Computed values

With binary-encounter-Bethe (BEB) theory on G0W0 levels//ωB97X-D3(BJ), we obtain for gaseous Rh(dmae) (name: (2-dimethylaminoethoxo)rhodium) (remark: not checked against measurements; a ground state's spin is unsure; spin-contaminated) a peak value of the total electron ionisation cross-section Q_ion of 25.6 Å² and an electron energy at which the ionization cross section peaks of 73 eV. Calculations on the Rh(211) surface reaction step RhCl(PF3)2(s) + BH2(s) → Rh(PF3)2(s) + BH2Cl(s), with (s) denoting an adsorbed surface species with harmonic transition-state theory on rev-vdW-DF2 (remark: this method missed its lab check on barriers; a bond is so stretched that an adsorbate may be little more than its pieces; the barrier may be far too high, as the path may not begin at the reactant's lowest pose; the path may not begin at the reactant's pose; no saddle, as the path falls straight to the products) yield a log₁₀(k_1/s⁻¹), forward step, per site with θ = 1 for each adsorbed reactant, T = 200 °C of 3.0, a log₁₀(k_1/s⁻¹), forward step, per site with θ = 1 for each adsorbed reactant, T = 300 °C of 4.6 and a log₁₀(k_1/s⁻¹), forward step, per site with θ = 1 for each adsorbed reactant, T = 400 °C of 5.7. Calculations on a shorted capacitor of polar (Pca21) Hf0.5Zr0.5O2 (111) between Ru(0001) electrodes (6 cation planes thick, ordered alloy, hcp Ru strained to fit the film, abrupt single-domain model, polarization counted from cubic fluorite, with W in place of the metal of the electrode's first plane at its top interface, at the top electrode) with LDA on r2SCAN+rVV10 geometries (remark: the same calculation in r2SCAN+rVV10 missed its lab check; includes any change in the interface's bonding) yield a ΔΦ_B for electrons (P away from electrode − P toward electrode) of 0.25 eV. With rev-vdW-DF2//r2SCAN+rVV10, we obtain for the etch step (*N)2(*NH)Si(OH) + HF(g) + NH3(g) → (*N)2SiF(OH)···*NH2 + NH3(g) (HF adding across the Si-N back bond (to *NH), with NH3 as the proton's relay) on β-Si3N4(0001) surface with 6.0 OH groups and 6.0 NH groups per nm² (supercell cross-section 1.50 nm²) (remark: r2SCAN+rVV10 missed its lab check on barriers; a higher saddle may lie on the way; a lower path may exist; the saddle covers only a later part of the step; the surface is metastable, as it has a lower form) a ΔE‡ measured from the separated reactants of 0.03 eV. Calculations on the O2 interstitial in amorphous In-Ga oxide with a cation ratio of In:Ga = 1:5 (charge state 0, triplet O2, neither O atom bonded to a metal) with r2SCAN (remark: a learned potential made the glass) yield an O–O bond distance of 1.205 angstrom, a highest harmonic frequency from a partial Hessian of the defect atoms only of 1595 1/cm and an average Bader effective charge of the O in question of -0.03 e. With r2SCAN+rVV10, we obtain for an unsupported 8-cation-layer HfO2 (112) slab cleaved from the tetragonal P42/nmc phase (Miller indices referred to a 3.6 × 3.6 × 5.2 Å cell, 3 HCl adsorbed per 36 Å² surface cell on each side) (remark: not checked against measurements; it may have no barrier to the lower form; sensitive to the arrangement of H; only metastable) a layer-resolved ECoN, cation layer 1 from the higher-E_vac surface of 7.2, a layer-resolved ECoN, cation layer 2 from the higher-E_vac surface of 6.2, a layer-resolved ECoN, cation layer 3 from the higher-E_vac surface of 7.6, a layer-resolved ECoN, cation layer 4 from the higher-E_vac surface of 6.3, a layer-resolved ECoN, cation layer 5 from the higher-E_vac surface of 6.9 and a layer-resolved ECoN, cation layer 6 from the higher-E_vac surface of 6.2. Calculations on an N vacancy with added H near the interface of Al2SiO5 on GaN(0001) (1.5 Å into the GaN from interface 1, the Ga face, (0001), of GaN against Al2SiO5) with HSE06 (remark: one site in one model; the defect moves or rebonds away from this site; includes a wider rearrangement of the stack; the passivant doesn't stay bonded at the defect; its depth differs with its charge; not checked against measurements) yield a binding energy with respect to atomic H (positive = exothermic binding), q = +3 → +3 of 0.75 eV, a binding energy with respect to atomic H (positive = exothermic binding), q = +2 → +2 of 2.52 eV, an E_b vs. free H atom (E_F = E_V of GaN, positive when bound) of 3.45 eV and a binding energy with respect to free atomic hydrogen for a mid-gap Fermi level in GaN (positive means favourable) of 1.84 eV. Calculations on a short-circuited Pt(111)/Hf0.5Zr0.5O2(111)/Pt(111) capacitor with the film in the ferroelectric Pca2_1 phase (6 cation planes thick, ordered alloy, fcc Pt strained to fit the film, abrupt single-domain model, polarization counted from cubic fluorite, with Y in place of all the outermost cations and 1/2 O removed for each outermost cation at its top interface, polarized away from the top interface) with HSE06 band edges on the r2SCAN+rVV10 line-up (remark: this method missed its lab check) yield an E_C − E_F at the interface that the polarisation points away from of 3.80 eV, an electron barrier Φ_e at the interface with positive bound polarization charge of 2.84 eV, a Schottky barrier for holes Φ_Bp (P away from the contact) of 1.93 eV and a p-type SBH (polarization into the interface) of 2.88 eV.